DFT results

CuKCl2 [I-42d, no. 122], biaxially strained by +1.5% in the (001) plane / DFT-r2SCAN / volume per atom: 24.2 Å3/atom